Calculated properties

Within HSE06, Pd_i in 2H-molybdenum diselenide (No. 194) is found to have a minimum Pd–Se interatomic distance in charge state 0 of 2.33 Å.